Task: estimate the LAK on r2SCAN geometries result for an O atom (bonded to 1 Ga and 3 Zn; 3.20 Å from the defect) at an O vacancy (charge 0; the missing O was bonded to 1 Ga and 2 Zn; nearest metals Zn at 1.4 Å, Zn at 1.6 Å, Ga at 1.6 Å, Zn at 3.5 Å and Ga at 3.6 Å) in reduced-density amorphous InGaZnO4 (ρ = 5.24 g cm⁻³) (remark: such values missed their lab check; a learned potential made the glass).
Answer: C_Q (e²qQ/h) of ¹⁷O -1.82 MHz